DFT results

crystal; system; method; remark; ¹¹⁵In quadrupolar coupling constant C_Q [MHz]
amorphous ternary oxide containing indium and gallium in a mole ratio of 2 to 1; "In atom (bonded to 5 O; to 6 O without the defect; 2.52 Å from the defect) at an O vacancy holding two H (charge +2; as one H on metal and a hydroxyl; the missing O was bonded to 4 In; nearest metals In at 2.1 Å, In at 2.2 Å, In at 2.5 Å, In at 2.6 Å and Ga at 3.6 Å)"; HSE06 on r²SCAN geometries; "such values missed their lab check, which had only other elements; a learned potential made the glass"; 368